Computed values

At the hybrid DFT (HSE06) level, interstitial N next to interstitial N in monoclinic HfO2 (P21/c) (remark: N_i–N_i(+6) may not be converged; N_i can rearrange into a lower defect) shows a binding energy (positive if they attract) (N_i(+3) + N_i(+3) → N_i–N_i(+6)) of -1.20 eV.